DFT results

DFT-LDA predicts that trisilicon tetranitride [P6_3/m, no. 176] (at 15 GPa, initial structure P63) has a H − H(P63/m) of 0.000 meV per atom.